* Co thermal ALD on Co(0001) with CoCl₂ as the precursor and HCOOH as the co-reactant, doses: 10 Pa for 2 s then 100 Pa for 10 s, with 5 s purges: a mean-field microkinetic model on rev-vdW-DF2 (worse than guessing on published processes) (remark: this model missed its lab check; growth may be false or begin too cold, as the functionals may put it too far downhill; may miss an oxide, with no Hubbard U; by-products leave only because the model's crowding weakens their binding; unlimited, CVD-like growth from an endless supply of gas, with solid Co3O4 favoured) net Co deposition per ALD cycle at 400 °C 9.0 atoms/nm²
* thermal ALD of CoSi₂ on Si-terminated CoSi₂(111) using Co(acac)3 followed by Si₂Cl₆ and then H₂, doses: 10 Pa for 2 s then 100 Pa for 10 s then 100 Pa for 10 s, with 5 s purges, acac: acetylacetonate: a mean-field microkinetic model on optB88-vdW//rev-vdW-DF2 (worse than guessing on published processes) (remark: this model missed its lab check; growth from the precursor alone may be false; the model has no sink for the precursor's carbon, so any that stays limits growth; no growth of CoSi2, with solid SiO2 favoured; that may be false, as this functional puts deposition too far uphill) net Co deposition per ALD cycle at 200 °C 0.00 atoms/nm², net Si deposition per ALD cycle at 200 °C 0.013 atoms/nm²